Simulation summary

HfTi3In2Al2 intermetallic [I4mm] | LDA (remark: doubtful: it includes the strain energy of another functional's geometry) | E_f -0.3 eV atom⁻¹
titanium chromium carbide TiCrC [R3m] | r²SCAN | E_f -0.3 eV atom⁻¹
silver tin selenide Ag2SnSe3 [Cmc21] | PET-OMat-S (machine-learned potential) | E_f -0.2 eV atom⁻¹
CsAgTeS3 [P21/c] | MACE-MPA-0 (machine-learned potential) | E_f -0.4 eV atom⁻¹
monazite-type strontium selenate | PBEsol+D3(BJ) (remark: doubtful: it includes the strain energy of another functional's geometry) | E_f -1.8 eV atom⁻¹ [experiment: formation enthalpy -1156 kJ/mol, or -1.997 eV/atom (monoclinic)]
AgSSe2SrY [Cmcm] | PET-OMat-S+D3(BJ) (machine-learned potential) | E_f -1.6 eV atom⁻¹
SrIrZn2 intermetallic [R-3m] | r²SCAN+rVV10 (remark: doubtful: it includes the strain energy of another functional's geometry) | E_f -0.3 eV atom⁻¹
lead cadmium tin telluride PbCdSn2Te4 [Imma] | r²SCAN (remark: doubtful: it includes the strain energy of another functional's geometry) | E_f -0.3 eV atom⁻¹